Simulation summary

According to GGA-PBEsol, HgGa2SeTe3 (P1) has a min. optical phonon freq. at Γ (imag. as negative) of 41.53 cm^-1.